Task: estimate the DFT-r2SCAN result for an O atom (bonded to 4 In; 2.70 Å from the defect) at interstitial H (charge +1; as a hydroxyl; nearest metals In at 2.5 Å, In at 2.7 Å, In at 2.9 Å, In at 3.0 Å and In at 3.1 Å) in amorphous ternary oxide containing indium and gallium in a mole ratio of 3 to 1 (remark: not checked against measurements; a learned potential made the glass; without the cell's charged background, about 0.2 eV higher per unit of positive charge; with the core hole its sign may differ).
Answer: initial-state ΔBE(O 1s) vs. the O mean in the defect-free film 0.47 eV and O 1s binding energy shift in the initial-state approximation, relative to the same atom without the defect 0.31 eV

Q: What does ωB97X-D3(BJ) give for gaseous PtH2(cod) (cod: 1,5-cyclooctadiene)?
A: The molecular dipole moment is 4.55 D.

Task: estimate the PBE0-D3(BJ)/SMD//B3LYP-D4 result for HF$_{2}$⁻-mediated Ge–Si bond scission in the SiGe model cluster GeH$_{2}$(SiH$_{3}$)-SiH$_{3}$ in water (no additional explicit H2O molecules, 1 mol/L etchant, direct route without an adduct) (remark: this method missed its lab check; with so few waters the separated reactants lie too high, so the etchant seems too reactive).
Answer: ΔG of the reactant complex vs. separated reactants (25 °C) 30.0 kJ mol⁻¹, Gibbs energy of the transition state relative to the separated reactants (2 Ge-F bonds form, Ge-Si breaks and H transfer, 25 °C) 146.2 kJ/mol and free energy of the product complex with respect to the isolated reactants at 25 °C 41.9 kJ mol⁻¹

Q: What does r²SCAN ΔSCF on r²SCAN+rVV10 geometries give for a C atom (bonded to 3 H and N; one of 3 alike) of intact adsorbed AlH3(NMe3) on pristine Mo(110) (at a coverage of 0.89/nm²) (remark: not checked against measurements; at best metastable, as a reacted form is lower)?
A: The initial-state part of the C 1s shift (relative to C bonded to 3 H and N in gaseous AlH3(NMe3), after adding the adsorbate-free surface's work function) is 1.57 eV.

Q: What does DFT-HSE06 give for N on O's site with added H near the interface of amorphous Al2O3 on β-Ga2O3(-201) (5.9 Å into the β-Ga2O3 from interface 1) (remark: one site in one model; its depth differs with its charge)?
A: The net magnetic moment (spin only) in charge state 0 is 0.00 μ_B.

Task: estimate the DFT-PBEsol result for the band of the O-H stretch of weakly hydrogen-bonded OH bonded to two Al (the lower in wavenumber of 2 such; one mode per cell) at the reacting site before the step O-SiMe3* + Al2Me6 → O-Al2Me5* + SiMe4 (earlier: SiMe3(NMe2) binds at O-H and loses NMe2 as HNMe2) on (0001)-oriented α-Al$_{2}$O$_{3}$ with a hydroxylated surface (15.3 bridging OH sites/nm²) (lateral cell size 1.4 nm²) (remark: not checked against measurements).
Answer: IR intensity per cell from the dynamic dipole normal to the surface 49 km/mol

Q: What does DFT-r2SCAN give for a Zn atom (bonded to 4 O; 3.98 Å from the defect) at an O vacancy holding one H (charge -1; as H on metal; the missing O was bonded to 2 Ga and 2 Zn; nearest metals Ga at 1.8 Å, Zn at 2.2 Å, Ga at 2.4 Å, Zn at 3.3 Å and Ga at 3.6 Å) in In-Ga-Zn oxide (amorphous, 1:3:2 metal atomic ratio) (remark: such values missed their lab check; a learned potential made the glass; metals trap two of the electrons, and in HSE06 such forms are almost never as stable as charge +1)?
A: The ⁶⁷Zn NMR quadrupolar coupling parameter C_Q is 24.2 MHz and the quadrupolar asymmetry parameter η$_{Q}$ is 0.78.

Task: estimate the PBE0-D3(BJ) on r²SCAN+rVV10 geometries result for the reaction Si-O + CH3OH → Si-OCH3 + H-O of one molecule with one Si-O bond in H-free amorphous silicon oxycarbide with 9 at.% C (Si$_{42}$C$_{10}$O$_{64}$ model) (one bond chosen as representative, 1.66 Å long, coordination 3 O + 1 C at the attacked Si and 2 Si at the leaving O, angle at that O 129°) (remark: the glass is a bond-switching model).
Answer: calculated E$_{g}$(Γ) before the molecule arrives 7.16 eV, calculated E$_{g}$(Γ) of the cell in the reactant complex 6.94 eV, calculated band gap E$_{g}$ at Γ for the transition structure 7.22 eV and calculated E$_{g}$ (supercell, Γ, product state) 7.24 eV

Task: estimate the transition-state theory on rev-vdW-DF2 with r²SCAN+rVV10's prefactor result for an individual Zn atom on an uncovered InAs(110) substrate (remark: the same calculation in r2SCAN+rVV10 missed its lab check on barriers).
Answer: rate constant k$_{hop}$(25 °C) per path, second easiest direction 35000 s⁻¹, rate constant k$_{hop}$(100 °C) per path, second easiest direction 2e+06 s⁻¹, rate constant k$_{hop}$(250 °C) per path, second easiest direction 2.1e+08 s⁻¹ and rate constant k$_{hop}$(400 °C) per path, second easiest direction 2.7e+09 s⁻¹

Q: What does r²SCAN+rVV10 give for one Ne atom in GeSe$_{2}$ in the amorphous state (single-cell bottleneck, center-to-nearest-atom distance 2.06 Å in the pristine glass, closest approach 2.75 Å between Ne and Se, evaluated at the transition state) (remark: a learned potential made the glass; the top is approximate, as no saddle converged)?
A: The ω$_{harm}$ of the guest (highest mode, fixed host) is 200 cm-1 and the 2nd highest guest harmonic frequency in the frozen-host approximation is 110 cm-1.

Task: estimate the DFT-HSE06 result for substitutional Cl on the O site in amorphous In-Zn-O (In:Zn = 2:1) (remark: a learned potential made the glass; not checked against measurements; some sites trap no further electrons; some of its traps are shallow in r2SCAN, and may ionise in a larger cell).
Answer: site-to-site standard deviation of the +1/-1 thermodynamic transition level 0.38 eV

Q: What does ωB97M-V/SMD//B3LYP-D4 give for the aqueous cleavage of the Ti-N bond of Ti(OH)3-NHTi(OH)3 (a cluster model of the oxidised surface of a nitride of Ti) by NH2OH (by its O) (3 further explicit waters, etchant at 1 mol/L, a path on which the metal first binds the new group) (remark: this method missed its lab check; the change with temperature is unreliable; rough, as its top isn't a saddle; the metal has fewer neighbors than in many solids, so may react far more easily than its film; the metal may hold too few waters; ωB97M-V's barriers on metals are below measured ones; forms with a further bridge, which can be much lower, were left out)?
A: The Gibbs energy of activation at 80 °C taken as the largest increase from the reactants or any preceding minimum is 19.1 kJ mol⁻¹ and the lg(k/s⁻¹) per bond from Eyring theory at 80 °C and c(etchant) = 1 mol/L is 10.0.